{"compound": "Sr3Zr2O7", "space_group": "I4/mmm", "system": "(100) surface, ending in Sr3Zr2O7 over Sr3Zr2O7, from the bulk band edges", "method": "r2SCAN", "ionization energy [eV]": 4.59}
{"compound": "F1 Hf1 K1 S2", "space_group": "P2_1/m", "system": "Ba_K center", "method": "HSE06", "donor level (+1/0) above E_v [eV]": 2.67, "donor level (+1/0) below E_c [eV]": 0.08}
{"compound": "Ba2 O8 Sn3", "space_group": "C2/m", "system": "Ba_Sn center, Wyckoff site 4h, x = 0, y = 0.26, z = 0.5", "method": "r²SCAN with HSE06 band edges", "remark": "further charges may be stable", "number of singly occupied orbitals in the 0 charge state": 0.00, "number of singly occupied orbitals in the -1 charge state": 1, "number of singly occupied orbitals in the -2 charge state": 0.00}
{"compound": "Be1 Se2 Zn1(110)", "space_group": "Pmc2_1", "system": "outermost layer Be1 Se2 Zn1, subsurface Be1 Se2 Zn1", "method": "r2SCAN", "calculated surface gap [eV]": 2.98}